Simulation summary

Compound; Space group; System; Theory; Remark; Result
TiSi2; #70; free-standing 1.24 nm thick (111) film, with a the shortest axis and c the longest, 20 atomic layers, both faces Si-terminated and cut 0.28 Å above the next Si layer, with 4.4 O atoms/nm² adsorbed in an ordered layer on the top face, 300 K, current along [10-1]; RPBE on rescaled r2SCAN geometries; "not checked against measurements; partly reconstructed from the ideal cut"; "width-normalised ballistic conductance for a chemical potential shift of -0.2 eV 6.88 G₀/nm; width-normalised ballistic conductance for a chemical potential shift of -0.1 eV 6.20 G₀/nm; width-normalised ballistic conductance for a chemical potential shift of +0.1 eV 5.19 G₀/nm; width-normalised ballistic conductance for a chemical potential shift of +0.2 eV 4.61 G₀/nm"
diamond cubic Si; #227; defect pair of platinum on a lattice site and indium on a lattice site (Pt_Si–In_Si), charge 0, spin 1/2, about Cs symmetry, nucleus: Si with 4 Si at 2.35 to 2.36 Å, 3.76 Å from the atom with the most spin, mean of 2 alike; DD-PBE0 on HSE06 geometries; -; ∫(ρ↑ − ρ↓) dV over the atom's Voronoi cell 0.026 electrons
protonolysis reaction Nb(CH3)3Cl2(g) + HI(g) → Nb(CH3)2Cl2I(g) + CH4(g); -; -; ωB97M-V//ωB97X-D3(BJ); -; "Eckart tunneling correction factor for the highest transition state at 100 °C 1.1; Eckart tunneling correction factor for the highest transition state at 200 °C 1.1; Eckart tunneling correction factor for the highest transition state at 300 °C 1; Eckart tunneling correction factor for the highest transition state at 400 °C 1"
monoclinic Ga2O3; -; silver dopant on a gallium site (Ag_Ga), charge +1, spin 1/2, on the Ga site with 6 O at a mean 2.00 Å, about C1 symmetry, nucleus: O with 2 Ga at 1.87 to 2.00 Å and 1 Ag at 2.00 Å, 3.23 Å from the atom with the most spin; DD-PBE0 on HSE06 geometries; -; "isotropic hyperfine interaction with the oxygen-17 nucleus -15.1 MHz; ¹⁷O dipolar hyperfine coupling T (A∥ = a_iso + 2T) -10.2 MHz; ∫(ρ↑ − ρ↓) dV over the atom's Voronoi cell 0.057 electrons"
C; #227; magnesium interstitial (Mg_i), charge -2, no free-carrier scattering, 1e20 defects/cm³; HSE06 (partly with r2SCAN force constants) + T-matrix and Boltzmann transport; "the same calculation in r2SCAN missed its lab check on dopants that give free carriers; from a small supercell, whose images affect the defect strongly"; "average inverse relaxation time for phonon-defect scattering at 4 THz 2.0 ns⁻¹; average inverse relaxation time for phonon-defect scattering at 6 THz 21 ns⁻¹; average inverse relaxation time for phonon-defect scattering at 8 THz 310 ns⁻¹; average inverse relaxation time for phonon-defect scattering at 12 THz 250 ns⁻¹; average inverse relaxation time for phonon-defect scattering at 16 THz 230 ns⁻¹; average inverse relaxation time for phonon-defect scattering at 24 THz 210 ns⁻¹"
gas-phase ion-pair formation e⁻ + CoCp(thf) → Co(thf)⁺ + Cp⁻ + e⁻; -; thf: tetrahydrofuran; r2SCAN-D4//ωB97X-D3(BJ); not checked against measurements; thermodynamic energy threshold E_thr at 0 K 7.71 eV
gas-phase reaction between SiH(CH3)3 and SiHCl yielding the insertion product CH3SiH(CH3)SiHClCH3; -; -; ωB97M-V//ωB97X-D3(BJ); -; "Eckart tunneling correction factor for the highest transition state at 100 °C 1.1; Eckart tunneling correction factor for the highest transition state at 200 °C 1.1; Eckart tunneling correction factor for the highest transition state at 300 °C 1; Eckart tunneling correction factor for the highest transition state at 400 °C 1"
elementary step HCHO* → HCO* + H* on O-covered Mo(110) with 10.7 preadsorbed O atoms per nm²; -; 1.12 nm² cell; RPBE//rev-vdW-DF2; "the layer rearranges into a lower form than its reference; the layer has a lower arrangement that the search missed"; reverse activation barrier from the separately adsorbed products 0.98 eV
Si0.5Ge0.5(100), with OH on each dimer's Si and H on its Ge, on alternate sides of the row; -; etch step (*Ge)(*GeH)(*Si)Si(OH) + H2O(g) + H2O(g) → (*Ge)(*Si)Si(OH)2 + *GeH2 + H2O(g) (H2O breaking the Si-Ge dimer bond, with a second H2O as the proton's relay), at the Si that starts bonded to O at 1.66, Si at 2.36, Ge at 2.40 and Ge at 2.46 Å, whose 2.46 Å bond breaks, 1.22 nm² cell; transition-state theory on RPBE//r2SCAN+rVV10; "r2SCAN+rVV10 missed its lab check on barriers; a higher saddle may lie on the way; one random arrangement of the alloy"; "log10 of the forward rate constant (s⁻¹) at 25 °C, starting from the adsorbed reactant -9.9; log10 of the forward rate constant (s⁻¹) at 250 °C, starting from the adsorbed reactant -1.1; log10 of the forward rate constant (s⁻¹) at 600 °C, starting from the adsorbed reactant 3.6"
wurtzite GaN; -; defect pair of a gallium monovacancy and a scandium dopant on a gallium site (V_Ga–Sc_Ga), charge 0, spin 3/2, about Cs symmetry, nucleus: Sc with 4 N at 1.99 to 2.11 Å, part of the defect, 4.63 Å from the atom with the most spin; PBEsol on HSE06 geometries; transition-metal guests' couplings missed their lab check; "⁴⁵Sc isotropic hfc constant -0.30 MHz; anisotropic hyperfine constant b of ⁴⁵Sc (A∥ = a + 2b) 1.61 MHz"
luzonite Ga3AlAs4; P-43m; interstitial Fe, an ordered alloy; DD-RSH-CAM; "a lower state may be missing; a less sure level; this method missed its lab check on levels"; "zero-phonon line (ZPL) for electron capture at q = +2 0.95 eV; Franck–Condon relaxation energy on electron trapping by the +2 charge state 0.33 eV; vertical emission energy for radiative electron capture by the +2 state 0.62 eV; FWHM at 300 K of the luminescence from electron capture by a centre of charge +2 0.31 eV"
Ni; #225; in shear on (111) along [1-10], other stresses relaxed; DFT-PBEsol; -; minimum phonon frequency over q-points commensurate with a small supercell at a shear strain of 12.2% (excluding acoustic modes at Γ, imaginary given as negative) 2.12 THz
gaseous InMeCl; -; name: chloro(methyl)indium; binary-encounter-Bethe (BEB) theory on Hartree-Fock orbitals with an ωB97M-V threshold; this method missed its lab check; maximum total EI cross section 10.4 Å²
VN; P-6m2; Cl trapped at a vacancy of N, Cl next to 6 V and 8 N; DFT (r2SCAN); -; "net Bader charge of chlorine -0.90 e; Cl Bader volume 12.3 Å³"
OH-terminated α-Al2O3(0001) with 15.3 bridging OH nm⁻²; -; "band of the skeletal bend at C bonded to O and Ru (mixed with the skeletal bend at Ru bonded to six C and O; the higher in wavenumber of 2 such; one mode per cell) at the reacting site after the step Ru(chd)(CO)3 → Ru(chd)(CO)2* + CO (chd = 1,3-cyclohexadiene), 1.4 nm² cell"; DFT-PBEsol; "such values missed their lab check in r2SCAN+rVV10; the product may have lower forms; less sure, as it couples to atoms that were held"; harmonic vibrational wavenumber ν̃ 553 1/cm
Al3Ru2; #139; vacancy-mediated rhodium diffusion, starting from Rh on Al's site and a vacancy of Al, whose lowest pair has Rh moved to Ru's site; DFT (r2SCAN); -; "q_Bader(Rh) at the transition state -1.58 e; local magnetic moment on Rh in the transition state 0 μB; defect relaxation volume in the saddle-point configuration -5.5 Å³; shortest Rh-Al interatomic distance at the saddle point 2.47 angstrom; shortest Rh-Ru interatomic distance at the saddle point 2.61 angstrom"
the aqueous cleavage of the Si-N bond of Si(CH3)(NH2)2-NHSiH3 (a cluster model of SiCN) by HF with H3PO4; -; 3 further explicit waters, etchant at 1 mol/L, its parts already together, associative path; ωB97M-V/SMD//B3LYP-D4; "this method missed its lab check; in ωB97M-V/SMD it lies below a neighboring minimum, so is no barrier from that side"; ΔG of TS2 vs. separated reactants (H transfer, 25 °C) -38.7 kJ mol⁻¹
single cobalt adatom on Ta(110) whose surface layer is a quarter Sb; -; -; transition-state theory on PBEsol with r2SCAN+rVV10's prefactor; "not checked against measurements; the adatom is metastable, as it's lower once it enters or rearranges the surface; the adatom is partly embedded, or the surface buckles under it; functionals disagree on its spin; the added element's arrangement is assumed"; "per-path rate constant for hopping in the lowest-barrier direction at 25 °C 0.0010 s⁻¹; per-path rate constant for hopping in the lowest-barrier direction at 100 °C 1.5 s⁻¹; per-path rate constant for hopping in the lowest-barrier direction at 250 °C 5600 s⁻¹; per-path rate constant for hopping in the lowest-barrier direction at 400 °C 550000 s⁻¹"
monoclinic ZrO2; -; technetium dopant on a zirconium site (Tc_Zr), charge +1, spin 1, about C1 symmetry, nucleus: O with 1 Tc at 1.97 Å and 2 Zr at 2.13 to 2.17 Å, 1.97 Å from the atom with the most spin; r2SCAN on HSE06 geometries; in a test radical the isotropic part was over 25% off the all-electron value; "isotropic hyperfine interaction with the oxygen-17 nucleus -6.46 MHz; ¹⁷O dipolar hyperfine coupling T (A∥ = a_iso + 2T) -6.11 MHz"
reaction Co(Me-amd)2(g) + 7/4 SiH(CH3)3(g) → Co(s) + 7/4 Si(CH3)3(N(C(CH3)(NCH3))(CH3))(g) + 1/4 N2(g) + CH4(g); -; Me-amd: N,N'-dimethylacetamidinate; ωB97M-V with measured sublimation enthalpies; this method missed its lab check; enthalpy of reaction at 298 K -2.96 eV
RuSi; Pm-3m; Sn migration by the vacancy mechanism, starting from Sn on Ru's site and a vacancy of Ru, whose lowest pair has Sn moved to Si's site; DFT (r2SCAN); "this method missed its lab check; may not be converged with the cell's size; an upper bound"; Q at fixed vacancy concentration 2.75 eV
amorphous mixed oxide of indium, gallium and zinc in the atomic proportions 1:3:6; -; "Zn atom (bonded to 4 O; 3.23 Å from the defect) at interstitial H (charge -1; as H on metal; nearest metals Zn at 1.6 Å, Zn at 1.7 Å, Zn at 2.8 Å, Zn at 2.8 Å and Ga at 2.9 Å)"; DFT (r2SCAN); "not checked against measurements; a learned potential made the glass; usually not the lowest form at this charge; includes a lasting rearrangement of the glass; without the cell's charged background, about 0.2 eV higher per unit of positive charge; with the core hole its sign may differ"; "initial-state Zn 1s core-level shift (CLS) from the mean Zn binding energy in the defect-free film 0.17 eV; initial-state Zn 1s core-level shift (CLS) from the same atom's binding energy in the pristine structure -0.08 eV"
O3 adsorbed on GaAs(100)-(2×2), ending in As-S pairs; -; coverage 0.78 per nm², reacted: split into 3 × O (on As and Ga), 2 O-O bonds opened; RPBE-D3//r2SCAN+rVV10; "not checked against measurements; other products may be lower"; reactive adsorption energy from the gas (negative if exothermic) -6.24 eV
H-adatom-decorated Hf_Mo in isolated 1L 2H-MoSe2; -; -; r2SCAN+rVV10; -; q at EF = E_VBM + Eg/2 -1 e
gas-phase reaction Rh(iPr-amd)(CO)2 + NH3 → Rh(NH2)(CO)2 + HiPr-amd; -; iPr-amd: N,N'-diisopropylacetamidinato; transition-state theory on CCSD(T)//PBE0-D3(BJ); "not checked against measurements; the saddle lies below the separated products; the barrier from the reactants' complex may be much higher"; log10 of the effective first-order rate constant in s⁻¹ for 100 Pa of coreactant at 400 °C -2.0
amorphous mixed oxide of indium, gallium and zinc in the atomic proportions 3:1:2; -; "Zn atom (bonded to 4 O and 1 H; to 4 O without the defect; 1.70 Å from the defect) at an O vacancy holding two H (charge 0; as two H on metals; the missing O was bonded to 2 In, 1 Ga and 1 Zn; nearest metals In at 2.0 Å, In at 2.2 Å, Ga at 2.3 Å, Zn at 2.8 Å and Ga at 3.3 Å)"; DFT (r2SCAN); "such values missed their lab check; a learned potential made the glass; includes a lasting rearrangement of the glass"; "⁶⁷Zn quadrupolar coupling constant C_Q -13.3 MHz; electric field gradient asymmetry parameter 0.47"
ZnTe (F-43m) with As on 3.12% of the Te sites (5.6×10²⁰ cm⁻³); -; periodic array of neutral dopants, at the undoped r2SCAN+rVV10 lattice, no spin-orbit coupling; LAK on r2SCAN geometries; not checked against measurements; "VBM shift upon doping, with host-core alignment 0.073 eV; valence-band-edge spectral weight after doping 97 %; atom-projected weight of As at the valence band edge EV 4.0 %; doping-induced conduction band edge shift (aligned at the host cores) 0.014 eV; band-unfolding weight of the CBM state 99 %; fraction of the conduction band edge state on arsenic 1.8 %"
α-cristobalite SiO2(101) with 4.9 single silanols per nm²; -; band of the Si-O stretch of OH bonded to Ga and Si (one mode per cell) at the reacting site after the step O-SiMe3* + GaMe3 → O-GaMe2* + SiMe4 (earlier: SiMe3(NMe2) binds at O-H and loses NMe2 as HNMe2), 1.6 nm² cell; rev-vdW-DF2; "not checked against measurements; the product may have lower forms"; IR intensity per cell with the field normal to the surface 45 km/mol
unsupported ML h-BN; -; one impact of a neutral 25 eV F atom, incident along the normal, on a line that passes 0.71 Å from B at the top and 0.73 Å from N at the top, slab at 0 K, depths below the host's highest atom, negative above it; r2SCAN molecular dynamics; one trajectory, not a mean; "projectile depth at 49.5 fs 0.03 angstrom; projectile depth at 76.5 fs 0.57 angstrom; projectile depth at 134.2 fs -0.99 angstrom; projectile depth at 226.3 fs -1.28 angstrom; projectile depth at 303.9 fs -1.35 angstrom; projectile depth at 416.8 fs -1.05 angstrom"
Ir(211) precovered with 6.6 CH3/nm² and bearing adsorbed Ir(C2H4)2(acac); -; 1.82 nm² cell, acac: acetylacetonate; rev-vdW-DF2; "this method missed its lab check on clean surfaces; it may split as it lands; it binds differently on the clean surface"; weakening of adsorption relative to the clean surface (positive if weaker) 2.45 eV
gas-phase abstraction MoH2(EtCp)2 + OH → MoH2(cyclo[C(CHCH3)CHCHCHCH])(EtCp) + H2O; -; -; r2SCAN-D4//ωB97X-D3(BJ); the same calculation in ωB97M-V missed its lab check on activation energies; enthalpy barrier at 298 K with respect to the free reactants on the doublet potential energy surface -76.2 kJ mol⁻¹
In-site Hf near the a-HfO2/a-In2O3 interface; -; 4.1 Å into the amorphous In2O3 from interface 1, at a site bonded to 6 O; HISS; "one site in one model; shallow levels aren't counted"; only stable charge state within the gap of amorphous In2O3 1 e